DFT results

TlZrS2Cl (space group P21/m, no. 11) by r²SCAN+rVV10 -> mean Bader effective charge QB of Tl 0.71 e, mean Bader effective charge QB of Zr 2.24 e, mean Bader effective charge QB of S -1.14 e, mean Bader effective charge QB of Cl -0.68 e
Ag2ScTe3 (space group P21/m, no. 11) by r²SCAN+rVV10 -> unscreened plasma frequency 2.24 eV, root mean square (RMS) electron velocity on the Fermi surface 3.77 ×10⁵ m/s, bulk resistivity × electron mean free path 38.8 ×10⁻¹⁶ Ω m², lowest free-carrier plasma energy 1.34 eV, ħω_p (max) 3.29 eV, resistivity–mean free path product along the best axis 18.6 ×10⁻¹⁶ Ω m²